Computed values

An ultrathin sheet of WMo$_2$Re$_2$S$_{10}$ (strained +2.4% along both in-plane axes) was studied in DFT (PBE), where its ionization energy equals 4.90 eV.

tetragonal AlGe$_2$TaO$_6$ (space group #123) was studied in SevenNet-l3i5 (machine-learned potential) (remark: without LO-TO splitting), where its highest-frequency Γ mode without LO–TO splitting equals 754 1/cm.

Within DFT-LDA, tetragonal MnFeNi$_6$ (space group #123) ((001) biaxial strain, ε = -2.4%) is found to have a net spin moment of 1.12 μB/atom.

trigonal Ga$_2$AlP$_3$ (space group #156) was studied in r2SCAN meta-GGA, where its a equals 3.862 angstrom, its lattice constant c equals 18.91 angstrom, its crystallographic density D$_x$ equals 3.526 g/cm³ and its average nearest-neighbor distance equals 2.363 angstrom.

Within DFT (PBE), orthorhombic CdSnO$_3$ (space group #62) (remark: doubtful: it includes the strain energy of another functional's geometry) is found to have a total-energy difference E − E_R-3 of 30.45 meV/atom.

cubic NaSn$_3$ (space group #221) (-1.2% uniaxial deformation along [001]) was studied in DFT (PBE), where its calculated bandgap energy equals 0.00 eV.

Within DFT (PBEsol), ErNbO4 (space group I-4m2) (ε_biax = +2% in the (001) plane, all other strains zero) (remark: doubtful: the average over energy may be far from the value at the Fermi level itself, and can even change the other way) is found to have a DOS near E$_F$ (about ±0.2 eV) of 1.060 states/eV per atom.

cubic TiSiO$_4$ (space group #216) was studied in DFT (PBE), where its min. optical phonon freq. at Γ (imag. as negative) equals 23.02 1/cm.

Within SevenNet-l3i5 (machine-learned potential), tetragonal La$_2$CoO$_4$ (space group #139) ((001) biaxial strain, ε = +1%) is found to have a strain-induced change in total energy of 1.446 meV/atom and an average in-plane normal stress (+ tensile, − compressive) of 1.691 GPa.

K3Cl2Br (space group Immm) was studied in PET-OMat-S+D3(BJ) (machine-learned potential), where its E$_{form}$ equals -2.15 eV/atom.

Within DFT (PBEsol), an ultrathin sheet of SnBiSbS$_4$ is found to have a calculated minimum direct band gap of 0.815 eV.

Within HSE06@PBE, rhombohedral Ga$_2$CS (space group #160) (-2% uniaxial deformation along [0001]) is found to have a calculated minimum direct band gap of 2.109 eV.